Calculated properties

According to r2SCAN+D3(BJ)-ATM, a sheet of ZrSnS3Se [Pmn21] (3 layers) (remark: doubtful) has an electron affinity χ of 6.17 eV.
According to r2SCAN+D3(BJ)-ATM, a two-dimensional structure of Mg2SeI2 has an electron affinity χ of 3.20 eV.
According to GAM, the Cu2ZnSnSeTe3 (010) surface [Cm] (t_film = 12.7 Å) has an electron affinity χ of 4.10 eV.
At the HSEsol level, the (001) surface of B-Ta2O5 [C2/c] (5.4 Å film) shows an electron affinity χ of 4.52 eV. Measurements on Ta2O5 (phase not stated) find an electron affinity of 3.3 eV.
According to r2SCAN+rVV10, the Ag2SiSe3 (010) surface [P2_1/c] (t_film = 6.9 Å) has an electron affinity χ of 3.87 eV.
According to LDA, the K2SiH6 (11-20) surface [P-3m1] (t_film = 10.6 Å) has an electron affinity χ of 2.46 eV.
According to GGA-PBEsol, the (110) surface of fergusonite LuNbO4 [C2/c] (4.7 Å film) has an electron affinity χ of 2.64 eV.
According to LDA, a (001)-oriented slab of MgCd4O5 (~9 Å thick, outermost Cd replaced by Ca) has an electron affinity χ of 2.80 eV.
According to WC, the La2ScTiO6 (010) surface [P2_1/c] (t_film = 11.3 Å) has an electron affinity χ of 2.45 eV.
According to r²SCAN, the TeSO4 (100) surface [Ima2] (t_film = 9.9 Å) has an electron affinity χ of 4.35 eV.
At the r2SCAN+rVV10+SOC level, a two-dimensional structure of HfSn3S5Se3 [Pm] (2 monolayers) (remark: doubtful) shows an electron affinity χ of 5.70 eV.
At the AM05 level, the (101) surface of CsHS [I4/m] (18.0 Å film) shows an electron affinity χ of 0.47 eV.
At the r²SCAN level, the Na3Ba3As2Bi (10-10) surface [P-62m] (t_film = 14.2 Å) shows an electron affinity χ of 1.50 eV.
At the HSE06 level, the KHBr2 (11-20) surface [P6_3/mmc] (t_film = 7.7 Å) shows an electron affinity χ of 1.53 eV.
According to mBEEF, a (010)-oriented slab of Al2BAs3 (about 11 Å thick, orientation given in the ordered crystal's axes, with phosphorus in place of the outermost arsenic) has an electron affinity χ of 3.95 eV.
According to HSE06, the Cs2MnCl6 (110) surface [Fm-3m] (t_film = 14.3 Å) has an electron affinity χ of 5.53 eV.
At the r2SCAN+D3(BJ) level, a sheet of HfP2O6F2 [P-3m1] (2 layers) shows an electron affinity χ of 2.77 eV.
At the r²SCAN level, the (100) surface of ZrHgS2 [C2/c] (9.3 Å film) shows an electron affinity χ of 5.13 eV.
At the GGA-PBEsol level, the Cs2Rb2HgBi2 (11-20) surface [R-3m] (t_film = 15.9 Å) shows an electron affinity χ of 2.46 eV.
According to vdW-DF-cx, the InGaWO6 (100) surface [P-42_1m] (t_film = 9.4 Å) has an electron affinity χ of 5.79 eV.
According to HSE06, the Rb2AgNbSe4 (100) surface [Fddd] (t_film = 6.0 Å) has an electron affinity χ of 3.27 eV.
At the GGA-PBEsol level, an As substitutional on S (site 3 of 3) in a sheet of N2S3Cl2 (substituted fraction x = 1/15) (remark: doubtful) shows an electron affinity χ of 4.98 eV.
At the GGA-PBEsol level, the α-TeO2 (100) surface [P4_12_12] (t_film = 12.1 Å) shows an electron affinity χ of 2.88 eV.
According to r²SCAN, the Cs2SrZn2S4 (010) surface [C2/m] (t_film = 6.1 Å) has an electron affinity χ of 2.24 eV.
According to HLE16, the CdHg4Te5 (100) surface [Imm2] (t_film = 9.2 Å) has an electron affinity χ of 5.17 eV.
At the r2SCAN+D3(BJ) level, a two-dimensional structure of Pt3TiTeSe7 [Cm] (thickness 1 layer) (remark: doubtful) shows an electron affinity χ of 5.10 eV.
At the HSE06+D3 level, a sheet of SnWMoS6 [Cm] (1 layer) shows an electron affinity χ of 5.18 eV.
According to r²SCAN, the CdZn4SSe4 (100) surface [I-4m2] (t_film = 6.0 Å) has an electron affinity χ of 3.65 eV.
At the HSE06 level, the Fr4RbBr5 (010) surface [Immm] (t_film = 10.9 Å) shows an electron affinity χ of 1.39 eV.
According to sX-LDA, the Cd2HgS2Te (100) surface [I-4m2] (t_film = 10.8 Å) has an electron affinity χ of 4.63 eV.
According to r²SCAN, the (100) surface of BaAgSeF [P4/nmm] (4.3 Å film) has an electron affinity χ of 2.75 eV.
According to N12, the In2Al3N5 (100) surface [C2] (t_film = 14.6 Å) has an electron affinity χ of 3.17 eV.